Simulation summary

compound; symmetry; system; theory; remark; result
monoclinic Ti2CoCu3Al2; Pm; substitutional In on the Al site (5-fold site), 25% In doping; DFT-PBEsol; -; D(E) averaged from about 0.4 eV below to about 0.4 eV above E_F 0.701 states/eV per atom
orthorhombic Zr5Ge3; Fmmm; -; optPBE-vdW; -; D(E) averaged from about 0.4 eV below to about 0.4 eV above E_F 0.937 states/eV per atom
hexagonal Nb4ZnAlC2; P-6m2; -; DFT-HSE06; -; D(E) averaged from about 0.4 eV below to about 0.4 eV above E_F 0.357 states/eV per atom
Co6ZrSi4; P-6m2; neutral Si vacancy (9-fold site), 33-atom cell; DFT-PBEsol; -; D(E) averaged from about 0.4 eV below to about 0.4 eV above E_F 0.875 states/eV per atom
tetragonal PdNi2Sn; P4/mmm; -; optPBE-vdW; doubtful: the average over energy may be far from the value at the Fermi level itself, and can even change the other way; D(E) averaged from about 0.4 eV below to about 0.4 eV above E_F 0.765 states/eV per atom
hexagonal MgZr4InC2; P-6m2; substitutional Sn on the In site, substituted fraction x = 1/4; HISS; -; D(E) averaged from about 0.4 eV below to about 0.4 eV above E_F 0.357 states/eV per atom
MnP-type palladium monosilicide; -; substitutional Cu on the Pd site, substituted fraction x = 1/16; DFT-PBEsol; -; D(E) averaged from about 0.4 eV below to about 0.4 eV above E_F 0.285 states/eV per atom
Heusler TiCu2Al; -; substitutional vanadium on the Ti site, 25% V doping; PBEsol+SOC; -; "D(E) averaged from about 0.4 eV below to about 0.4 eV above E_F 0.552 states/eV per atom; maximum atom-resolved spin moment 1.624 μB; maximum absolute site-resolved orbital moment m_orb 0.033 μB"